Calculated properties

Task: estimate the HISS result for Cs2Ac2Se3S (#6) (remark: doubtful: it includes the strain energy of another functional's geometry).
Answer: enthalpy of mixing ΔH_mix from the R-3m end members CsAcS2 and CsAcSe2 3.525 meV atom⁻¹